Computed values

formula; system; functional; remark; core-level Ir 4f7/2 binding energy (from the Fermi level, calibrated to one measured line) [eV]; core-level Ir 4f7/2 binding-energy shift (relative to the substrate's own line) [eV]; initial-state part of the Ir 4f7/2 shift (relative to the substrate's own line) [eV]; final-state (screening) part of the Ir 4f7/2 shift (relative to the substrate's own line) [eV]
Ir(111), with a quarter layer of O in fcc hollows (2×2); "surface Ir atom (bonded to 9 Ir, and to Nb of the adsorbate; 1.3 Å below the adsorbate-free surface's top heavy atom) beside reacted NbCl5 (split into Cl4Nb (on Ir and O) and Cl (on Ir)), coverage 0.98 per nm²"; r2SCAN ΔSCF on r2SCAN+rVV10 geometries; "its lab check passed, but had no case like this; other products may be lower"; 60.49; -0.31; -0.44; 0.13